Simulation summary

With mBEEF, we obtain for a (100)-oriented AlAg4Au surface in Cmmm, orthorhombic (d_slab = 7.8 Å) a work function of 4.44 eV.
With DFT-r2SCAN, we obtain for the (110) surface of Sc2RhZn in P4/mmm (9.1 Å film) a work function of 3.76 eV.
With PET-OMat-S (machine-learned potential), we obtain for AlFe2 in I4_1/amd, tetragonal a formation energy of -0.22 eV per atom.
Calculations on a (001)-oriented GdFeO3-type RhBiO3 surface (d_slab = 8.0 Å) with DFT-r2SCAN yield a surface energy of 1.02 J/m².
With GW (G0W0 from r2SCAN), we obtain for a (110)-oriented In2PBi surface in I-42d, tetragonal (d_slab = 6.7 Å) a computed band gap of 0.99 eV.
With DFT-PBEsol, we obtain for P substituting for N (site 3 of 4) in Y6ScInN8 in P2/m (1 in 16) a substitution energy of 1.94 eV.
Calculations on a (001) film of Au5Ag6Ga (about 12 Å thick ({110} on the underlying tetragonal axes), with Cd for the outermost Ag) with WC yield a density of states within about 0.2 eV of the Fermi level of 0.297 states/eV per atom.
With MS-B86bl, we obtain for Al substituting for As (next to 6 Os and 3 Zr) in ZrOsAs in P31m (1 in 9) (remark: doubtful: the cells may differ in a second way, such as a distortion that only some of them made, so their differences needn't come from the stated change) a density of states within about 0.4 eV of the Fermi level of 0.436 states/eV per atom.